Calculated properties

1. reaction Ni(Me-amd)2* → Ni(Me-amd)* + Me-amd* on Ni/Si-terminated NiSi(111) precovered with 2.6 H per nm², 1.54 nm² cell, Me-amd: N,N'-dimethylacetamidinate: rev-vdW-DF2 (remark: the saddle has no imaginary mode on a rigid slab) Ni-N distance in the transition state (breaking bond) 2.20 Å, net Bader charge on the adsorbate in the transition state -1.54 e, zero-point correction to the forward barrier -0.02 eV
2. HZO (HfZrO4) (Pc), Al_Hf-N_O complex, polar orthorhombic phase, Hf and Zr in alternate (001) planes, charge +3, spin 1/2, on the O site with 2 Hf and 1 Zr at a mean 2.11 Å, about C1 symmetry, nucleus: O with 1 N at 1.34 Å and 2 Zr at 2.22 to 2.32 Å, 1.34 Å from the atom with the most spin: hybrid DFT (HSE06) principal ¹⁷O hyperfine value (smallest in size) 9.11 MHz, principal ¹⁷O hyperfine value (middle in size) 11.0 MHz, principal ¹⁷O hyperfine value (largest in size) -57.7 MHz, core-polarization part of the isotropic ¹⁷O hyperfine coupling 16.3 MHz
3. zinc oxide (ZnO), Cu_Zn-v_Zn complex, spin-polarized, total moment 3 μB at charge state 0 and 2 μB at charge state -1: hybrid DFT (HSE06) (remark: a lower electronic state was found; such values missed their lab check) emission width at 0 K (electron capture at charge 0) 0.43 eV
4. OH-terminated amorphous SiO2 (4.1 OH nm⁻²), band of the bend of OH bonded to Si (mixed with the antisymmetric Si-O stretch of OH bonded to Si; the 3rd highest in wavenumber of 3 such; one mode per cell) at the reacting site before the step O-H* + (O)2Hf(NEtMe)2* → (O)3Hf(NEtMe)* + HNEtMe (earlier: Hf(NEtMe)4 binds at O-H and loses NEtMe as HNEtMe, then the grafted group loses NEtMe as HNEtMe to another O-H), 1.5 nm² surface cell: r2SCAN+rVV10 (remark: such values missed their lab check in r2SCAN+rVV10; one small patch, and a learned potential made the glass) harmonic wavenumber 890 cm-1, harmonic wavenumber with D in place of H 671 cm-1